First-principles data

crystal  symmetry  system  functional  ionization potential [eV]
NaAlSe2  C2/m  (001) surface, 5.6 Å film  HSE  6.76
NaIrS2  P-3m1  (11-20) surface, 7.3 Å film  GGA-PBEsol  4.50
Ba2AuO2I  R-3m  (11-20) surface, 10.8 Å film  HSE  4.67
orthorhombic yttrium nickelate  -  (001) surface, 5.1 Å thick film  r²SCAN  6.05
BaNiF6  -  (11-20) film, about 11 Å thick  r²SCAN  8.98
potassium cyanide  Pmmn  (001) surface, 15.8 Å thick film  HSE  7.43
indium aluminum nitride InAl2N3  Imm2  (010) surface, 14.6 Å thick film  GGA-PBEsol  5.79
Cd3O2Cl2  P21/c  (001) surface, 8.9 Å film  rMGGAC  6.62